Simulation summary

ordered In0.75Ga0.25N [R-3m] / GFN1-xTB (tight binding) / cell volume per atom: 13.4 A^3/atom
In2GaBSb2P2 [Pmm2] / r2SCAN+SOC / N(E) within ~0.4 eV of EF: 0.125 states/eV per atom / In2GaBSb4–In2GaBP4 mixing energy (Pmm2 endmembers as reference): 84.27 meV atom⁻¹
La6Sb2BiAs3 [C2] / r2SCAN / mean As–neighbor distance (6 nearest neighbors): 3.151 Å / mean Bi–neighbor distance (6 nearest neighbors): 3.275 Å
SrRuZn [P-6m2] / vdW-DF / formation energy per atom: 0.01 eV atom⁻¹